First-principles data

Q: What does HSE06 give for an In vacancy with added 2 H near the interface of amorphous HfO2 on amorphous In2O3 (3.0 Å into the amorphous In2O3 from interface 1) (remark: one site in one model; one charge is only metastable; the glass itself may hold the carrier; includes a wider rearrangement of the stack; this method missed its lab check)?
A: The trap energy ET − EV for the +1/0 transition, with respect to the a-In2O3 valence band is 2.80 eV.